Calculated properties

GaCr2VO6 (space group R3) by HSE06 => calculated band gap Eg 3.07 eV
Ce2NpHfN4 (space group P2/m) by HSE06 => calculated band gap Eg 0.00 eV
Au7Zn2Ga (space group C2/c) by HSE06 => calculated band gap Eg 0.00 eV
NiTi4(PO4)6 (space group R-3) by HSE06 => calculated band gap Eg 4.34 eV
Y2SiSe (space group C2/c) by HSE06 => calculated band gap Eg 0.00 eV
K3Be2F8 (space group R-3m) by HSE06 => calculated band gap Eg 0.00 eV
La5Zn2O2 (space group Ima2) by r2SCAN+rVV10 => calculated band gap Eg 0.00 eV
NiAlP (space group F-43m) by HSE06 => calculated band gap Eg 0.00 eV
Sr2PI (space group R-3m) by HSE06 => calculated band gap Eg 2.26 eV
C15H9F5N2O3 (space group P-1) by HSE06 => calculated band gap Eg 3.51 eV
ScZr4Rh (space group C2/m) by r2SCAN => calculated band gap Eg 0.00 eV
Sr2CeTi2O7 (space group I4/mmm) by HSE06 => calculated band gap Eg 0.00 eV
CaNi7O12 (space group Im-3) by HSE06 => calculated band gap Eg 0.00 eV
SrCaRu2Ge2 (space group P4mm) by HSE06 => calculated band gap Eg 0.00 eV
RbNaPbF6 (space group P312) by HSE06 => calculated band gap Eg 5.84 eV
P3BrCl14 (space group I4/m) by HSE06 => calculated band gap Eg 2.84 eV